With r2SCAN+rVV10, we obtain for TlPdCsP2 (Cmcm) a static relative permittivity of 24.6.
Calculations on Ga2Ba5Se8 (Cmce) with r2SCAN+rVV10 yield a static relative permittivity of 15.0.